Computed values

At the r²SCAN level, AgNi (P4/mmm, #123) (uniaxial [001] strain of -1.2%) shows a magnetic moment of 0.20 μ_B/atom.
At the GGA-PBEsol level, CoCu2 (I4/mmm, #139) shows a magnetic moment of 0.54 μ_B/atom.
At the revTPSS level, V2WMoTe8 (P3m1, #156) shows a magnetic moment of 0.15 μ_B/atom.
According to r²SCAN, FePtAuNi (Pmmm) (remark: not the ground state) has a magnetic moment of 1.13 μ_B/atom.